Simulation summary

tetragonal KLaF4 (P4/mmm) / DFT-PBEsol (remark: doubtful) / harmonic average of the effective mass of holes over crystal directions: 2.618 m₀